DFT results

compound  case  theory  remark  result
C54-TiSi2(111) slab with one Ge atom substituted at the Ti site 1.0 Å below its Si-terminated surface  unit cell with a < b < c, Ge leaves the site during geometry optimization  BEEF-vdW on rescaled rev-vdW-DF2 geometries  the same calculation in rev-vdW-DF2 missed its lab check on pure metals; the clean surface is partly reconstructed  substitution energy (Ge taken from solid Ge, Ti returned to solid Ti) 2.18 eV; segregation energy (from the like site 4.7 Å deep, negative if this site is favored) -2.21 eV
Al substituting for one Si atom at a depth of 0.5 Å in Si-terminated tetragonal MoSi2(112)  -  rev-vdW-DF2  this method missed its lab check on pure metals  substitution energy (Al taken from solid Al, Si returned to solid Si) -0.04 eV; segregation energy (from the like site 4.4 Å deep, negative if this site is favored) -0.21 eV